Calculated properties

Task: estimate the r2SCAN meta-GGA result for ZnCo2V in #123 (under +4.5% shear between [110] and [001]).
Answer: lowest optical phonon at the zone centre (negative if imaginary) 180.5 cm⁻¹

Task: estimate the r2SCAN+rVV10 result for Mo4SSe5Te2 in Pm.
Answer: lattice constant a 5.793 Å, lattice constant b 3.345 Å, lattice constant c 13.30 Å, density 6.869 g/cm³, mean distance to the nearest neighbour 2.532 Å and β of the conventional cell 90.02 °